First-principles data

Task: estimate the r2SCAN+rVV10 + harmonic transition-state theory on rescaled r2SCAN geometries and vibrations result for Cl migration by the interstitial mechanism in NiSi (Pnma) (at rest Cl takes a site of Si and pushes that atom out, in the fastest direction, along [010], under 1 bar of Cl2, as if the solution stayed dilute and no compound formed) (remark: not checked against measurements; the small cell strains the interstitial, raising its energy; the small cell strains the saddle, raising its energy; one saddle of the network is mostly a move of host atoms, with an assumed prefactor; an unconverged hop may be higher; a lower path may have been missed; reaching this path from the most stable site may cost more).
Answer: log₁₀[Φ/(atoms m⁻¹ s⁻¹)] at 100 °C -66.6, log₁₀[Φ/(atoms m⁻¹ s⁻¹)] at 400 °C -28.9 and log₁₀[Φ/(atoms m⁻¹ s⁻¹)] at 800 °C -11.4

Q: What does r2SCAN + harmonic transition-state theory give for C_i diffusion in IrSi (Pnma) (∥ [001] (fastest axis), P_CH4 = P_H2 = 1 bar, dilute behavior assumed, formation of compound phases excluded) (remark: not checked against measurements)?
A: The log₁₀[Φ/(atoms m⁻¹ s⁻¹)] at 100 °C is -40.3, the log₁₀[Φ/(atoms m⁻¹ s⁻¹)] at 400 °C is -9.9 and the log₁₀[Φ/(atoms m⁻¹ s⁻¹)] at 800 °C is 4.4.

Task: estimate the PBEsol + harmonic transition-state theory on rescaled r2SCAN geometries and vibrations result for H_i diffusion in IrO2 (P42/mnm) (without tunneling correction, parallel to [001] (fastest direction), H2 pressure of 1 bar, dilute-solution approximation, ignoring compound precipitation) (remark: not checked against measurements).
Answer: log₁₀[Φ/(atoms m⁻¹ s⁻¹)] at 100 °C 7.2, log₁₀[Φ/(atoms m⁻¹ s⁻¹)] at 400 °C 12.7 and log₁₀[Φ/(atoms m⁻¹ s⁻¹)] at 800 °C 15.3

Q: What does r2SCAN+rVV10 + harmonic transition-state theory on rescaled r2SCAN geometries and vibrations give for F_i diffusion in AlIr (Pm-3m) (exposed to HF and H2 at 1 bar each, extrapolated from infinite dilution, ignoring compound formation) (remark: not checked against measurements; the real crystal is probably full of vacancies, unlike this ideal one)?
A: The log₁₀[Φ/(atoms m⁻¹ s⁻¹)] at 100 °C is -52.0, the log₁₀[Φ/(atoms m⁻¹ s⁻¹)] at 400 °C is -20.9 and the log₁₀[Φ/(atoms m⁻¹ s⁻¹)] at 800 °C is -6.3.

Q: What does r2SCAN+rVV10 + harmonic transition-state theory on rescaled r2SCAN geometries and vibrations give for C migration by the interstitial mechanism in PtAl2 (Fm-3m) (under 1 bar each of CH4 and H2, as if the solution stayed dilute and no compound formed) (remark: not checked against measurements; a lower, broken-up form of the interstitial isn't counted)?
A: The log₁₀[Φ/(atoms m⁻¹ s⁻¹)] at 100 °C is -34.4, the log₁₀[Φ/(atoms m⁻¹ s⁻¹)] at 400 °C is -6.6 and the log₁₀[Φ/(atoms m⁻¹ s⁻¹)] at 800 °C is 6.6.

Task: estimate the r2SCAN + harmonic transition-state theory result for O migration by the interstitial mechanism in HfN (Fm-3m) (under 1 bar each of H2O and H2, as if the solution stayed dilute and no compound formed) (remark: not checked against measurements).
Answer: log₁₀[Φ/(atoms m⁻¹ s⁻¹)] at 100 °C -32.5, log₁₀[Φ/(atoms m⁻¹ s⁻¹)] at 400 °C -8.8 and log₁₀[Φ/(atoms m⁻¹ s⁻¹)] at 800 °C 2.3

Q: What does r2SCAN + harmonic transition-state theory give for O migration by the interstitial mechanism in TaN (P-6m2) (in the fastest direction, along [001], under 1 bar of O2, as if the solution stayed dilute and no compound formed) (remark: not checked against measurements; a lower path may have been missed)?
A: The log₁₀[Φ/(atoms m⁻¹ s⁻¹)] at 100 °C is -41.4, the log₁₀[Φ/(atoms m⁻¹ s⁻¹)] at 400 °C is -15.1 and the log₁₀[Φ/(atoms m⁻¹ s⁻¹)] at 800 °C is -2.8.

Task: estimate the r2SCAN + harmonic transition-state theory result for B_i diffusion in AlOs (Pm-3m) (exposed to B2H6 and H2 at 1 bar each, extrapolated from infinite dilution, ignoring compound formation) (remark: not checked against measurements; beyond the dilute limit, so only a formal value).
Answer: log₁₀[Φ/(atoms m⁻¹ s⁻¹)] at 800 °C 15.6